Computed values

- ordered Ta0.5Nb0.5W2 in F-43m, cubic: SevenNet-0 (machine-learned potential) lowest optical phonon frequency at Γ (imaginary shown as negative) 35.25 1/cm
- Sn2InAl3O8 in Cm, monoclinic: SevenNet-0 (machine-learned potential) lowest optical phonon frequency at Γ (imaginary shown as negative) 37.58 1/cm
- GeSiC2 in P-6m2, -0.5% uniaxial strain along [0001]: PBEsol+D3(BJ)-ATM lowest optical phonon frequency at Γ (imaginary shown as negative) 52.68 1/cm, average ε∞ 10.02, zero-frequency electronic refractive index (directional average) 3.166
- BAlAsN in P3m1, trigonal: LDA lowest optical phonon frequency at Γ (imaginary shown as negative) 136.2 1/cm